{"formula": "SiO2(101) (α-cristobalite, 4.9 single silanols/nm²)", "case": "reaction Ge-O-H* + SiH(NMe2)3 → Ge-O-SiH(NMe2)2* + HNMe2 (next cycle's ligand exchange; following O-H* + GeCl4 → O-GeCl3* + HCl and then O-GeCl3* + H2O → O-GeCl2(OH)* + HCl and then O-GeCl2(OH)* + H2O → O-GeCl(OH)2* + HCl and then O-GeCl(OH)2* + H2O → O-Ge(OH)3* + HCl; the grafted Ge is bonded to one O of the surface), cell area 1.63 nm²", "xc": "r2SCAN+rVV10", "remark": "this method missed its lab check on barriers; a higher saddle may lie on the way; a lower path may exist", "activation energy E_a measured from the adsorbed state [eV]": 0.66, "energy of the transition state with respect to the infinitely separated reactants [eV]": -0.57, "ΔE‡_rev (adsorbed products → TS) [eV]": 1.04, "maximum rise in energy from any state to a later one on the full reaction and desorption profile [eV]": 0.66}
{"formula": "slab of Ge(110) whose top-layer atoms are each capped with one H", "case": "etch step (*Ge)(*GeH)Ge(OH)2 + HF(g) → (*Ge)GeF(OH)2 + *GeH2 (HF breaking the Ge-Ge chain bond; once the site has reacted with 1 H2O), cell area 1.36 nm²", "xc": "HSE06-D3(BJ)//r2SCAN+rVV10", "remark": "r2SCAN+rVV10 missed its lab check on barriers; a higher saddle may lie on the way", "E_a (from the adsorbed state) [eV]": 1.94, "E_TS (relative to separated reactants) [eV]": 1.36, "back-reaction barrier [eV]": 0.97}